At the HSE06 level, interstitial Co in monoclinic HfO2 in P21/c (net spin 0 μB at charge -1 and 1 μB at charge -2) (remark: a lower electronic state was found; one charge is never the lowest (negative U); the carrier changes its orbital on the way; one vibration describes it poorly; from an extrapolated curve; such barriers missed their lab check, and real ones can be far lower) shows an Eb (Marcus), electron capture, q = -1 of 0.66 eV.